First-principles data

crystal & symmetry & functional & formation energy [eV per atom] \\
\hline
orthorhombic BaMnSc₂S₅ & No. 58 & r2SCAN meta-GGA & -2.04 \\
monoclinic InGaV₂O₆ & No. 12 & r²SCAN+U & -2.29 \\
Bi2Co2O5 & I-4 & r²SCAN+U+rVV10 & -1.17 \\
rhombohedral Ti₉N & No. 166 & r2SCAN meta-GGA & -0.36 \\
orthorhombic ZnHfWO₆ & No. 60 & r²SCANh & -2.67 \\
cubic K₄FeTe₃ & No. 198 & r²SCAN+rVV10 & -0.93 \\
rhombohedral Rb₆Ti₇Te₁₄ & No. 146 & r2SCAN meta-GGA & -1.00 \\
tetragonal Ti₂CrAl₅ & No. 123 & r2SCAN meta-GGA & -0.38 \\